Simulation summary

r2SCAN+rVV10 with HSE06 band edges run on AgInSe2 (101) [I-42d] on top of La2O2Se (0001) [P-3m1], coincidence cell 2 finished: valence band offset ΔEv (positive if lower in the substrate) = 0.226 eV, conduction band offset ΔEc (positive if lower in the substrate) = -2.15 eV